Computed values

* guanajuatite (Bi2Se3), interstitial hydrogen atom: HSE transition level above valence band (+1/-1) 1.29 eV, transition level below conduction band (+1/-1) 0.24 eV
* BaNb2O3(PO4)2 (R-3c), (0001) surface, ending in half a plane of Ba over O: r²SCAN tensile surface stress averaged over directions -0.2 N/m
* zinc-blende ZnS (F-43m), Li on Zn's site: HSE (remark: further charges may be stable) transition level above valence band (+1/-1) 0.21 eV, transition level below conduction band (+1/-1) 3.16 eV
* Rb2SiF6 (Fm-3m), (331) surface, ending in 2 F over Rb: r²SCAN outer atoms move out from slab middle (F) -0.11 Å